o-HfO₂ (#29), complex of Ta incorporated on the Hf sublattice and Sr incorporated on the Hf sublattice (Ta_Hf–Sr_Hf), charge 0, spin 1/2, about C1 symmetry, nucleus: Sr with 8 O at 2.31 to 3.05 Å, part of the defect, 2.32 Å from the atom with the most spin
functional: PBEsol on HSE06 geometries
remark: this charge is never the stable one; the electron may be partly the host's own; the sign means little, as η is near 1
⁸⁷Sr quadrupolar coupling constant C_Q: -37.8 MHz